Simulation summary

Compound & System & Theory & Remark & Result \\
\hline
S_Co at the Si-terminated CoSi$_2$(111)/Si-terminated 3C-SiC(111) coincidence interface & solute replacing Co, d = 1.9 Å from the interface plane, solute density 1/1.10 nm⁻², coincidence cell 9:13, twist 13.9°, ε(SiC) = 1.5%, 1.5% & r2SCAN meta-GGA & not checked against measurements; an idealized interface, with no sites tried inside the SiC & impurity segregation energy with respect to a substitutional lattice site in bulk CoSi$_2$ (negative if bound) -0.42 eV \\
substitutional W on the Si sublattice at the Σ5 (310)/[001] STGB in fluorite CoSi$_2$ & 0.89 nm² per solute atom & r2SCAN meta-GGA & not checked against measurements; the solute relaxes over 1 Å off that site & solute segregation energy to the energetically preferred site from a substitutional site in bulk CoSi$_2$ (negative if bound) -0.65 eV \\
Mn substituting for Si at the coincidence interface of Si-terminated CoSi2(111) with N-terminated WC-type TaN(0001) & substituting on the most compressed Si site, one solute atom per 0.86 nm², matched at 7:12 surface cells, rotated by 10.9°, TaN strained by -2.2% and -2.2% & r2SCAN meta-GGA & not checked against measurements; an idealized interface, with no sites tried inside the TaN; a lower structure may exist; the clean interface may be only metastable & impurity segregation energy with respect to a substitutional lattice site in bulk CoSi$_2$ (negative if bound) -0.70 eV \\
Cu substituting for Co at the coincidence interface of Si-terminated CoSi$_2$(111) with Ru(0001) & area per solute 0.86 nm², surface cell ratio 7:13, relative rotation 5.2°, residual Ru strain 2% / 2% & r2SCAN meta-GGA & not checked against measurements; an idealized interface, with no sites tried inside the Ru & solute segregation energy to the energetically preferred site from a substitutional site in bulk CoSi$_2$ (negative if bound) -0.23 eV \\